Calculated properties

GaF3(01-12) at its fivefold site, reaction GaBr* + 2 F* → Ga vacancy + GaF2Br(g) at a top Ga atom (originally bonded to 5 F), 2.01 nm² cell / ωB97M-V//r²SCAN+rVV10 (remark: not checked against measurements; a state may be metastable) / energy change on desorption of the etch product 4.23 eV
amorphous-state HfOF$_{2}$, reaction Hf(HCOO)2* + 2 F* → Hf vacancy + HfF2(HCOO)2(g) at a top Hf atom (originally bonded to 6 F), in-plane supercell area: 1.39 nm2 / r²SCAN+rVV10 (remark: not checked against measurements; a state may be metastable; one site of one small amorphous model) / energy change on desorption of the etch product 4.07 eV
surface-fluorinated monoclinic HfO$_{2}$($\bar{1}$11) (F coverage: 18.3 atoms/nm²), reaction Hf(dmae)3* + F* → Hf vacancy + HfF(dmae)3(g) (dmae = 2-dimethylaminoethoxide) at a top Hf atom (originally bonded to 6 F; already out on the surface, 6.3 Å from its lattice site), 1.31 nm² cell of a rebuilt version of the surface / rev-vdW-DF2//r²SCAN+rVV10 (remark: not checked against measurements; crowded by its periodic images; the surface has many rebuilt forms, and lower ones may exist; the surface is metastable, as it has a lower form) / energy change on desorption of the etch product 3.12 eV
amorphous-state ZrF$_{4}$, reaction Zr(NH3)2* + 4 F* → Zr vacancy + ZrF4(NH3)2(g) at a top Zr atom (originally bonded to 6 F), in-plane supercell area: 1.39 nm2 / HSE06-D3(BJ)//r²SCAN+rVV10 (remark: not checked against measurements; one site of one small amorphous model) / energy change on desorption of the etch product 3.80 eV
HfF$_{4}$($\bar{1}$11), reaction Hf(hfac)4* → Hf vacancy + Hf(hfac)4(g) at a top Hf atom (originally bonded to 6 F), in-plane supercell area: 1.78 nm2 / ωB97M-V//r²SCAN+rVV10 (remark: not checked against measurements; a state may be metastable) / energy change on desorption of the etch product 1.50 eV
NiF2(110), reaction Ni(TMEDA)* + 2 F* → Ni vacancy + NiF2(TMEDA)(g) (TMEDA = tetramethylethylenediamine) at a top Ni atom (originally bonded to 5 F), 1.20 nm² cell / rev-vdW-DF2//r²SCAN+rVV10 (remark: not checked against measurements; another spin state is close in energy) / energy change on desorption of the etch product 5.05 eV
NiCl$_{2}$(10$\bar{1}$4) carrying one additional NiCl$_{2}$ formula unit, reaction NiH2* → NiH2(g) at the added Ni atom (originally bonded to 4 Cl), in-plane supercell area: 1.44 nm2 / RPBE//r²SCAN+rVV10 (remark: not checked against measurements; a state may be metastable; another spin state is close in energy) / energy change on desorption of the etch product 1.45 eV
6-coordinate surface site on α-AlF$_{3}$(01$\bar{1}$2), reaction Al(CH3)2* + F* → Al vacancy + AlF(CH3)2(g) at a top Al atom (originally bonded to 6 F), in-plane supercell area: 1.92 nm2 / r²SCAN+rVV10 (remark: not checked against measurements) / energy change on desorption of the etch product 4.20 eV
MnCl$_{2}$(10$\bar{1}$4), reaction Mn(NMe2)* + Cl* → Mn vacancy + MnCl(NMe2)(g) at a top Mn atom (originally bonded to 5 Cl), in-plane supercell area: 1.58 nm2 / rev-vdW-DF2//r²SCAN+rVV10 (remark: not checked against measurements) / energy change on desorption of the etch product 2.56 eV
CoF2(110), reaction CoCl2* → Co vacancy + CoCl2(g) at a top Co atom (originally bonded to 5 F), 1.25 nm² cell / RPBE//r²SCAN+rVV10 (remark: not checked against measurements; a structure isn't fully relaxed; its electronic state is in doubt) / energy change on desorption of the etch product 1.27 eV